Computed values

Mn2P2Ta (space group I4/mmm) by RPA@r²SCAN (remark: doubtful: it includes the strain energy of another functional's geometry) → formation energy -0.39 eV per atom
CrPt5 (space group P4/mmm), under biaxial strain of +1% in the (001) plane by LDA → computed band gap 0.00 eV
Ca3Cl2Cu2O4 (space group I4/mmm), under biaxial strain of -2% in the (100) plane by PET-OMat-S (machine-learned potential) → energy relative to the unstrained cell 4.338 meV/atom, mean in-plane stress, positive in tension -2.451 GPa
GdS6ScY2 (space group C2/m) by SevenNet-0 (machine-learned potential) → volume 22.4 Å³ per atom
C10H10I4N2Pt (space group C2/m) by rVV10 → formation energy -0.21 eV per atom
Au2Ag6Sb (space group Immm) by PBEsol (remark: doubtful) → density of states within about 0.2 eV of the Fermi level 0.248 states/eV per atom
Ag2CuPO4 (space group P1), -0.8% uniaxial strain along [001] by BEEF-vdW → computed smallest direct gap 1.019 eV
BrCo2K5S4 (space group I4mm) by PBEsol → computed band gap 0.41 eV
CoNb2Ni3 (space group Cmmm) by PET-OMat-S (machine-learned potential) → bulk modulus 199 GPa
Ir2SiZr (space group Cmcm) by r2SCAN → lattice constant a 3.728 Å, lattice constant b 9.657 Å, lattice constant c 6.913 Å, density 13.45 g/cm³, mean distance to the nearest neighbour 2.511 Å, shortest distance from Zr to its first shell of neighbours 2.731 Å
LaS2Sc5Se3Si (space group Cm) by r2SCAN → density of states within about 0.4 eV of the Fermi level 0.460 states/eV per atom
Hf2Mn3Re (space group R-3m) by r2SCAN → formation energy -0.24 eV per atom
C4H8N2S2 (space group C2/c), 6 GPa by mTASK → computed smallest direct gap 5.278 eV
Ge2Bi2S5, sheet by r2SCAN → ionization energy 5.92 eV
Cd3CuRhY3Zn (space group P-62c), using the Mg3Y3RhCuZn cell parameters by PBEsol → density of states within about 0.4 eV of the Fermi level 0.651 states/eV per atom
Li7Pt (space group Fm-3m), under biaxial strain of +1% in the (001) plane by PBEsol → volume 15.2 Å³ per atom
Y3MnFeSb3O14 (space group R-3m) by PET-OMat-S (machine-learned potential) → elastic constant C44 93.29 GPa, Poisson's ratio (Hill average) 0.266, longitudinal speed of sound in a polycrystal 6.865 km/s, transverse speed of sound in a polycrystal 3.878 km/s, elastic Debye temperature 550.2 K
La2OsCuSi4 (space group Amm2) by r2SCAN → formation energy -0.66 eV per atom
Fe3In (space group P63/mmc) by r2SCAN → density of states within about 0.2 eV of the Fermi level 0.503 states/eV per atom, spin polarisation near the Fermi level -38.10 %, largest spin moment on one atom 2.725 μB
C5H4P2O3Te2 (space group P-1) by M11 → computed band gap 6.25 eV
KC2N2I (space group C2/m), +2% uniaxial strain along [010], other dimensions held by PET-OMat-S+D3(BJ) (machine-learned potential) → energy relative to the unstrained cell 0.569 meV/atom, uniaxial stress, positive in tension 0.303 GPa
NbRuCoAl9 (space group R3) by PET-OMat-S (machine-learned potential) → volume 15.1 Å³ per atom
strontium metaniobate (SrNb2O6) (space group P-31m), 7.5 GPa by r2SCAN → lattice constant a 5.273 Å, lattice constant c 5.008 Å, density 5.088 g/cm³, mean distance to the nearest neighbour 2.028 Å, mean distance from the Nb site to its 6 nearest neighbours 1.973 Å; vs measured: SrNb2O6 (monoclinic, P21/c) at ambient pressure: density = 5.11 g/cm³ (298 K)
CoMo2 (space group I4/mcm) by r2SCAN → volume 13.8 Å³ per atom
AsSe3Sn2Te (space group C2) by SevenNet-0 (machine-learned potential) → formation energy -0.26 eV per atom
Cd2NiO3 (space group P-3m1) by SevenNet-l3i5 (machine-learned potential) → shear modulus (Hill average) 46.09 GPa, Young's modulus (Hill average) 126.2 GPa, elastic constant C11 213.8 GPa, elastic constant C12 128.7 GPa, elastic constant C13 128.6 GPa, elastic constant C33 256.9 GPa
GaSbSeTe2 (space group R3m), 1 GPa by r²SCAN+D3(BJ) → lattice constant a 4.034 Å, lattice constant c 29.01 Å, density 6.407 g/cm³, mean distance to the nearest neighbour 2.823 Å, shortest distance from Sb to its first shell of neighbours 2.932 Å, longest distance from Sb to its first shell of neighbours 2.960 Å
tetragonal scheelite BiVO4 (space group I41/a) by MS-PBEl → median energy of the optical transitions 5.667 eV
BaNb2O9Sb2 (space group I4/mmm) by vdW-DF (remark: doubtful: it includes the strain energy of another functional's geometry) → formation energy -2.41 eV per atom
MgSe2Te4Zn5 (space group P3m1), under biaxial strain of -1.2% in the (0001) plane by HSE06 → computed band gap 1.62 eV
SrPb3Zr2S4Te4 (space group Amm2) by PBEsol → density 6.431 g/cm³, mean distance to the nearest neighbour 2.776 Å, lattice constant a 6.866 Å, lattice constant b 6.838 Å, lattice constant c 16.83 Å, mean distance from the Pb site to its 9 nearest neighbours 3.402 Å
NaCd2GaO4 (space group I-42m) by MACE-MPA-0 (machine-learned potential) → lowest optical phonon at the zone centre (negative if imaginary) 89.87 cm⁻¹